Computed values

Task: estimate the r²SCAN result for tetragonal ZnNbSc2 (P4/mmm, No. 123).
Answer: interband ε2 (3 eV) 14 and interband ε2 (5 eV) 7.1

Q: What does r²SCAN give for tetragonal Al6PtLa (P4/mmm, No. 123)?
A: The field gradient Vzz (La) is 8.44 ×10²¹ V/m², the field gradient's asymmetry (La) is 0.00, the quadrupole coupling size (La) is 42.0 MHz and the highest NQR line (La) is 9.00 MHz.

Task: estimate the r²SCAN result for HoRu4B4 (I41/acd).
Answer: quadrupole coupling size (B) 0.420 MHz and highest NQR line (B) 0.232 MHz

Task: estimate the r2SCAN+U result for triclinic Mn5VP6O24 (P1, No. 1).
Answer: energy above hull 41 meV/atom and density 3.42 g/cm³

Task: estimate the r²SCAN result for rhombohedral Gd2H4Te (R-3m, No. 166).
Answer: mean electron effective mass 1.90 m_e

Task: estimate the HSE06 result for monoclinic Cu2BiF6 (C2/m, No. 12).
Answer: calculated gap of one spin 4.90 eV

Q: What does r²SCAN give for rhombohedral GdPb4Sb3O13 (R3m, No. 160)?
A: The electrons per atom (filled shells, O 2p) is 5.0 and the band centre from the valence band top (filled shells, O 2p) is -2.42 eV.

Task: estimate the r²SCAN result for cubic RuEu2H6 (Fm-3m, No. 225).
Answer: calculated band gap 0.12 eV